Calculated properties

| crystal | system | method | remark | result |
|---|---|---|---|---|
| (010) 180° DW in polar Pca21-phase HfO2 | with the tetragonal pattern kept and the polar layers in register, under -3% biaxial strain normal to the polar axis | r²SCAN | not checked against measurements | wall energy 519 mJ/m²; barrier for the whole wall to move one step (with oxygen staying in its cation tetrahedron) 45.9 mJ/m²; change in polarization across the wall (with oxygen staying in its cation tetrahedron) 124.2 μC/cm² |
| (100) 180° DW in polar Pca21-phase ZrO2 | with the tetragonal pattern reversed and the polar layers in register | r²SCAN+rVV10 | not checked against measurements | wall energy 232.6 mJ/m²; barrier for the whole wall to move one step (with oxygen crossing the cation plane) 23.7 mJ/m²; field that removes the barrier for the whole wall to move at 0 K (with oxygen crossing the cation plane) 2.5 MV/cm; change in polarization across the wall (with oxygen crossing the cation plane) 132.8 μC/cm²; expansion across the wall -6 pm |
| (010) 180° DW in polar Pca21-phase Hf0.5Zr0.5O2 | with the tetragonal pattern kept and the polar layers shifted by half a cell, cations ordered in planes that alternate along c, at -2% biaxial strain across the polar axis | LDA on r²SCAN+rVV10 geometries | not checked against measurements | wall energy 358 mJ/m²; barrier for the whole wall to move one step (with oxygen staying in its cation tetrahedron) 50.9 mJ/m² |